Simulation summary

At the r2SCAN+rVV10 level, a Zn atom (in C2H5Zn; bonded to C, and to 2 C and 2 Si of the surface) of reacted ZnEt2 (split into C2H5Zn (on C and Si) and C2H5 (on Si)) on clean 4H-SiC(11-20) surface (adsorbed at a surface density of 0.93 × 10¹⁴ per cm²) (remark: other products may be lower) shows a bond length Zn-C of 2.04 Å, a shortest bond length Zn-C (to the surface) of 2.06 Å, a longest bond length Zn-C (to the surface) of 2.10 Å, a shortest bond length Zn-Si (to the surface) of 2.49 Å, a longest bond length Zn-Si (to the surface) of 2.55 Å and a height above the adsorbate-free surface's top heavy atom of 0.9 Å.